First-principles data

Task: estimate the DFT (r2SCAN) result for PrNdN2 [R-3m] (remark: 4f levels left out).
Answer: computed band gap 0.1 eV

Q: What does hybrid DFT (HSE06) give for KNa2AuS2 [Pnnm]?
A: The computed band gap is 3.7 eV.

Task: estimate the r²SCAN+rVV10 result for SrYTe2 [R-3m].
Answer: computed band gap 0.0 eV

Q: What does DFT (r2SCAN) give for La2MgPt3Si4 [P-4m2]?
A: The computed band gap is 0.0 eV.

Q: What does DFT (r2SCAN) give for Ag2Au2Sb [P4/mbm]?
A: The computed band gap is 0.0 eV.

Task: estimate the hybrid DFT (HSE06) result for GdBrCl2 [C2/m].
Answer: computed band gap 5.3 eV

Task: estimate the hybrid DFT (HSE06) result for MnSeAt [Pmmn].
Answer: computed band gap 0.0 eV

Q: What does hybrid DFT (HSE06) give for Li3Ra2TaN4 [C2/c]?
A: The computed band gap is 3.1 eV.